We ran r2SCAN+U shifted to the HSE06 gap on CuCoCrO4 in P4122 and found that its refractive index at long wavelengths is 2.53, its electronic permittivity is 6.40, its refractive index at 589 nm is 3.00, its birefringence at long wavelengths is 0.006, its birefringence at 589 nm is 0.088 and its onset of direct absorption at 1 per μm is 2.25 eV.

When monoclinic Na2Te2O5 in No. 15 is calculated with r2SCAN shifted to the HSE06 gap, the refractive index at long wavelengths is 1.94, the electronic permittivity is 3.75, the refractive index at 589 nm is 1.99, the birefringence at long wavelengths is 0.148, the birefringence at 589 nm is 0.173 and the Abbe number is 23.

When trigonal SnP2O6F2 in No. 147 is calculated with r2SCAN+rVV10 shifted to the HSE06 gap, the refractive index at long wavelengths is 1.56, the electronic permittivity is 2.43, the refractive index at 589 nm is 1.57, the birefringence at long wavelengths is 0.038, the birefringence at 589 nm is 0.040 and the Abbe number is 78.

When orthorhombic Pb2CdUO8 in No. 65 is calculated with r2SCAN shifted to the HSE06 gap, the refractive index at long wavelengths is 2.23, the electronic permittivity is 4.95, the refractive index at 589 nm is 2.34, the birefringence at long wavelengths is 0.165, the birefringence at 589 nm is 0.181 and the onset of direct absorption at 1 per μm is 3.04 eV.

We ran r2SCAN+rVV10 shifted to the HSE06 gap on monoclinic Tl2SrUS4 in No. 10 and found that its refractive index at long wavelengths is 2.39, its electronic permittivity is 5.72, its refractive index at 589 nm is 2.52, its birefringence at long wavelengths is 0.091, its birefringence at 589 nm is 0.120 and its onset of direct absorption at 1 per μm is 2.68 eV.

When C4H18Cl6Hg3N2O2S2 in P-1 is calculated with r2SCAN+rVV10 shifted to the HSE06 gap, the refractive index at long wavelengths is 1.87, the electronic permittivity is 3.50, the refractive index at 589 nm is 1.92, the birefringence at long wavelengths is 0.118, the birefringence at 589 nm is 0.133 and the Abbe number is 27.

When tetragonal Cs4NpO5 in No. 87 is calculated with r2SCAN+rVV10 shifted to the HSE06 gap, the refractive index at long wavelengths is 1.82, the electronic permittivity is 3.30, the refractive index at 589 nm is 1.85, the birefringence at long wavelengths is 0.047, the birefringence at 589 nm is 0.047 and the Abbe number is 33.

When monoclinic C9H12N4O2S in No. 12 is calculated with r2SCAN+rVV10 shifted to the HSE06 gap, the refractive index at long wavelengths is 1.76, the electronic permittivity is 3.11, the refractive index at 589 nm is 1.82, the birefringence at long wavelengths is 0.416, the birefringence at 589 nm is 0.487 and the Abbe number is 19.